DFT results

1. surface-bound SiCl4 on silicon-terminated CoSi2(111): detailed balance with unit sticking on r2SCAN+rVV10//rev-vdW-DF2 (remark: the same calculation in rev-vdW-DF2 missed its lab check on binding energies) log10 of the rate constant for desorption in s⁻¹ at 200 °C 11.8, log10 of the rate constant for desorption in s⁻¹ at 300 °C 12.4, log10 of the rate constant for desorption in s⁻¹ at 400 °C 12.8
2. clean (0001) surface of ruthenium, reaction HfCp(NMe2)3 → Hf(C5H5)(NMe2)2* + NMe2* (HfCp(NMe2)3 = (cyclopentadienyl)tris(dimethylamido)hafnium) at a full inhibitor layer of (dimethylamino)trimethylsilane (bound by SiMe3(NMe2) → SiC5H14N* + ½ H2; 1.9 per nm²), surface cell area 1.57 nm², p = 10 Pa: transition-state theory on r2SCAN+rVV10 (remark: not checked against measurements; from a constrained structure, not a true saddle; the inhibitors move aside, over an unknown barrier; with estimated vibrations) log10(A / s⁻¹) for the reaction from the adsorbed state at 250 °C 8.4, log k (base 10, k in s⁻¹) for the surface reaction from the adsorbed state at 250 °C -6.7
3. dissociation of adsorbed CH3CH(CH3)O into adsorbed CH3C(CH3)O and adsorbed H on the Si-terminated (021) surface of C49-TiSi2 (indexed with a < c < b): optB88-vdW//rev-vdW-DF2 (remark: the same calculation in rev-vdW-DF2 missed its lab check) forward activation barrier from the adsorbed reactant 1.61 eV
4. freestanding corundum-type Al2O3 (α phase, R-3c) nanosheet with (01-12) faces and a thickness of 8 cation layers, indexing cell 4.8 Å × 4.8 Å × 13.0 Å, H2O uptake of 3 per 24 Å² per side: LDA on r2SCAN+rVV10 geometries (remark: not checked against measurements; some molecules are loosely bound and turn easily; sensitive to the arrangement of H) magnitude of the vacuum potential step across the slab 0.00 eV
5. reaction Mo((CH3)3CN)2(N(CH3)2)2(g) + 2 NH3(g) → Mo(s) + 3 HN(CH3)2(g) + 3 CH3NCH2(g): ωB97M-V with measured sublimation enthalpies (remark: this method missed its lab check) reaction enthalpy ΔH at T = 298 K 3.00 eV
6. Hf(NEt2)4 adsorbed on amorphous SiO2 with 4.1 Si-CH3 per nm², not dissociated, surface concentration 0.34E14 cm-2: r2SCAN+rVV10 (remark: one small patch, and a learned potential made the glass) energy cost of deforming the surface to its adsorbed geometry 0.03 eV, E(adsorbate in adsorbed geometry) − E(relaxed free adsorbate) 0.18 eV, adsorbate-surface interaction energy E_int at the adsorbed geometry -1.03 eV, nonlocal correlation contribution to the adsorption energy (dispersion) -0.80 eV
7. amorphous Ta2O5 film surface with an areal OH density of 4.7/nm², MoO2Cl2 adsorbed on a full inhibitor layer of trimethoxy(propyl)silane (bound by Si(nPr)(OMe)3 + H* → SiC5H13O2* + CH4O; 1.6 per nm²), less one molecule per cell,, 1.27 nm² periodic slab model: r2SCAN+rVV10 (remark: not checked against measurements; one patch of a glass that a learned potential made; the slab has a lower form) non-dissociative adsorption energy (negative if bound) -1.18 eV
8. the Σ35 (513)[11-2] symmetric tilt grain boundary in fcc Al: r2SCAN + Landauer transport (remark: this method missed its lab check) specific resistance 0.346 fΩ m², electron reflection coefficient R (mean) 32.7 %, Landauer conductance per unit area 0.9434 ×10¹⁵ S/m²
9. Si0.5Ge0.5(100)-(2×1), with one H on each dimer atom, inhibitor layer of (dimethylamino)trimethylsilane (bound by SiMe3(NMe2) + H* → SiC3H9* + C2H7N), 1.22 nm² cell: r2SCAN+rVV10 (remark: this method missed its lab check on layers' densities and losses; this layer may not form) coverage at saturation, defined by site exhaustion or by further molecules gaining over 0.5 eV less than the first 2.4 molecules per nm²
10. rutile-type TiO2, strained (101) film, lattice-matched in plane to IrO2, P21/c structure: DFT-PBEsol (remark: not checked against measurements) elastic strain energy relative to the stress-free state 10.7 meV per formula unit, in-plane stress (σxx + σyy)/2 (tensile positive) -3.5 GPa, in-plane epitaxial strain applied through basal lattice constant a (positive for tension) -2.63 %, strain applied to the film plane via the c lattice parameter (tension positive) 7.32 %
11. gaseous RhMe3, name: trimethylrhodium: PBE0-D3(BJ)//ωB97X-D3(BJ) (remark: not checked against measurements) vertical IE 7.89 eV, adiabatic ionization energy 7.73 eV, electron affinity (adiabatic) 0.35 eV, vertical detachment energy (VDE) of the anion 1.71 eV
12. an isolated pair of neutral Ne and Na atoms, lowest electronic state found, head-on collision, by centre-of-mass energy: scalar-relativistic CCSD(T) (remark: not checked against measurements) closest-approach distance at 1000 eV 0.3181 Å, closest-approach distance at 3000 eV 0.1859 Å
13. bixbyite In2O3 (Ia-3, #206), fluorine at the oxygen position (F_O), charge state +1: DFT-HSE06 distance between F and its nearest In neighbour 2.22 Å, spring constant for stretching between fluorine and the closest indium atom 2.7 eV/Å², d(F–In) for the 2nd closest In atom 2.29 Å, radial F–In force constant kr (2nd closest neighbouring In atom) 1.4 eV/Å², 3rd shortest F–In interatomic distance 2.37 Å, spring constant for stretching between fluorine and the 3rd closest indium atom 0.4 eV/Å²
14. CFC(O)O(ads) → CC(O)O(ads) + F(ads) on the Rh(211) surface: harmonic transition-state theory on rev-vdW-DF2 (remark: this method missed its lab check on barriers) log10(kf/s⁻¹) at 200 °C 7.4, log10(kf/s⁻¹) at 300 °C 8.5, log10(kf/s⁻¹) at 400 °C 9.2, common logarithm of the rate constant of the back reaction in s⁻¹ per site, at 300 °C and unit coverages -1.8
15. amorphous form of InGaZnO4, Ga atom (bonded to 4 O; 2.41 Å from the defect) at interstitial H (charge -1; as a hydroxyl; nearest metals Ga at 2.3 Å, In at 2.4 Å, Ga at 2.4 Å, Ga at 2.6 Å and In at 3.0 Å): LAK on r2SCAN geometries (remark: such values missed their lab check; a learned potential made the glass; metals trap two of the electrons, and in HSE06 such forms are almost never as stable as charge +1; includes a lasting rearrangement of the glass) NQCC C_Q for Ga-71 18.7 MHz
16. β-Si3N4 (P63/m), Sb on Si's site, net spin 1 μB at charge 0 and 0 μB at charge -1, in a metastable form at charge 0: DFT-r2SCAN (remark: it has rearranged away from the named sites; one charge is never the lowest (negative U); from an extrapolated curve; such barriers missed their lab check, and real ones can be far lower) ΔEb for hole capture, q = -1 (classical, from potential energy curves along the configuration coordinate) 0.08 eV
17. amorphous AlOF, reaction Al* + 3 F* + 2 pyridine(g) → Al vacancy + AlF3(py)2(g) (py = pyridine) at a top Al atom (originally bonded to 4 F and 2 O), in a rebuilt form of the surface, 1.39 nm² cell: rev-vdW-DF2//r2SCAN+rVV10 (remark: not checked against measurements; one site of one small amorphous model) overall reaction energy per removed atom 2.07 eV
18. TiN (Fm-3m, #225), under uniaxial compression along [100], all other stress components relaxed: DFT-r2SCAN stored elastic energy at 12% strain in compression 400.7 meV atom⁻¹
19. O dangling bond (backed by one Si) near the interface of SiO2 on the polar faces of 4H-SiC, 3.3 Å into the amorphous SiO2 from interface 1, the Si face, (0001), of 4H-SiC against SiO2, total charge 0, reaction: O-H → bare O + H on a nearby anion: r2SCAN + harmonic transition-state theory (remark: one path at one site in one model; only H's modes are counted, with one too many at the saddle; no tunnelling; not checked against measurements) factor by which the forward reaction is faster with hydrogen than with deuterium at 125 °C 1.8, factor by which the forward reaction is faster with hydrogen than with deuterium at 400 °C 1.4
20. precursor complex in the gas-phase ligand metathesis of SiCl(CH3)3 with AlH3 giving SiHCl(CH3)2 and AlH2(CH3), spin singlet: ωB97X-D3(BJ) r(Al–C) for the bond made in the reaction 3.65 Å, Mayer bond order (MBO) of the Al–C bond created during the reaction 0.00
21. m-HfO2 (space group P21/c) with substitutional La at 6.25% and Al at 6.25% of cation sites plus charge-compensating vacancies at 3.12% of O sites, unstressed, disorder represented by a single Hf28La2Al2O62 quasirandom cell: r2SCAN+rVV10 ECN of La 6.9, d_mean(La), bond length 2.398 Å, ECN of Hf 6.5, d_mean(Hf), bond length 2.121 Å, ECN of Al 4.6, d_mean(Al), bond length 1.892 Å
22. diamond-cubic Ge (Fd-3m), Cu on Ge's site, charge -3, no free-carrier scattering, 1e20 defects/cm³: HSE06 (partly with r2SCAN force constants) + T-matrix and Boltzmann transport (remark: the same calculation in r2SCAN missed its lab check on dopants that give free carriers; from a small supercell, whose images affect the defect strongly) average inverse relaxation time for phonon-defect scattering at 0.5 THz (force-constant change ΔK only) 0.070 ns⁻¹, average inverse relaxation time for phonon-defect scattering at 1 THz (force-constant change ΔK only) 1.3 ns⁻¹, average inverse relaxation time for phonon-defect scattering at 1.5 THz (force-constant change ΔK only) 11 ns⁻¹, average inverse relaxation time for phonon-defect scattering at 2 THz (force-constant change ΔK only) 110 ns⁻¹, average inverse relaxation time for phonon-defect scattering at 3 THz (force-constant change ΔK only) 60 ns⁻¹, average inverse relaxation time for phonon-defect scattering at 4 THz (force-constant change ΔK only) 15 ns⁻¹
23. one Ga atom adsorbed on clean p(2×2)-reconstructed Si(100) with asymmetric dimers: rev-vdW-DF2 (remark: the same calculation in r2SCAN+rVV10 missed its lab check on metal adatoms) adsorption energy relative to the free atom (negative = bound) -2.731 eV
24. gas-phase reaction [Ga(OiPr)]2 → 2 Ga(OiPr): ωB97M(2)//PBE0-D3(BJ) (remark: not checked against measurements) dissociation enthalpy at 298 K 123.8 kJ/mol
25. the reaction CH3CH(CH)NCHCNC(CH2)CH2* → CH3CH(C)NCHCNC(CH2)CH2* + H* on Ni(111): rev-vdW-DF2 TS C···H distance (bond cleavage) 1.49 Å, magnitude of the TS imaginary frequency with the slab atoms held fixed 850 1/cm, total net Bader charge of the adsorbed species in the TS geometry -1.22 e, ZPE correction to Ea,fwd -0.15 eV
26. zinc-blende BP (F-43m), La on B's site, neutral, La relaxed off the site: DFT-r2SCAN (remark: rough, as an atom is too loosely held to be harmonic) longitudinal force constant between La and each of the 3 nearest P atoms neighboring it or its starting site 12.1 eV/Å², longitudinal force constant between La and each of the 2 nearest B atoms neighboring it or its starting site 3.1 eV/Å², stretching constant k(La–P) for the 4th nearest P among atoms neighboring La or its starting site 7.9 eV/Å²
27. reaction W(cyclo[CCHCHCHCH])(Cp)* → W(Cp)* + cyclo[CCHCHCHCH]* on W(110): optB88-vdW//rev-vdW-DF2 (remark: the same calculation in rev-vdW-DF2 missed its lab check) forward activation barrier from the adsorbed reactant 0.93 eV
28. sinoite (Si2N2O), vacancy–carbon complex (Va_N–C_N), charge +3, spin 1/2, about C1 symmetry, nucleus: Si with 1 O at 1.56 Å, 1 N at 1.64 Å and 1 C at 1.75 Å, 1.75 Å from the atom with the most spin: DFT-HSE06 (remark: the isotropic part lacks core polarization) smallest-magnitude principal value of the ²⁹Si hyperfine tensor 50.7 MHz, median-magnitude eigenvalue of A(²⁹Si) 56.9 MHz, silicon-29 hyperfine interaction along the principal axis of strongest coupling 59.2 MHz
29. amorphous multicomponent oxide with In, Ga and Zn cations in a mole ratio of 4:2:3, O atom (bonded to 2 In and 1 Ga; 2.62 Å from the defect) at an O vacancy holding two H (charge +2; as one H on metal and a hydroxyl; the missing O was bonded to 3 In; nearest metals In at 2.1 Å, In at 2.5 Å, Zn at 2.8 Å, In at 2.9 Å and Zn at 3.4 Å): HSE06 on r2SCAN geometries (remark: such values missed their lab check; a learned potential made the glass) ¹⁷O C_Q 5.92 MHz
30. tetragonal BaTiO3, rhodium at the titanium position (Rh_Ti): DFT-HSE06 (remark: the perfect host is probably unstable at 0 K) nearest-neighbor Rh-O distance (charge state +3) 1.84 Å, Rh dopant offset from the lattice site at q = +3 0.13 Å, nearest-neighbor Rh-O distance (charge state +2) 1.85 Å, Rh dopant offset from the lattice site at q = +2 0.13 Å, nearest-neighbor Rh-O distance (charge state +1) 1.87 Å, Rh dopant offset from the lattice site at q = +1 0.14 Å
31. Ni3Al (Pm-3m), interstitial F, most stable site, F next to 1 Al and 3 Ni, F taken from F2 gas: DFT-r2SCAN (remark: not checked against measurements; run without spin, though r2SCAN would give the crystal moments) dissolution energy neglecting zero-point vibrations 0.75 eV, zero-point-corrected energy of solution ΔE_sol 0.80 eV
32. gas-phase dissociation SbH2Et → SbH2 + C2H5: B2GP-PLYP-D3(BJ)//ωB97X-D3(BJ) (remark: not checked against measurements) bond cleavage energy at 0 K 2.21 eV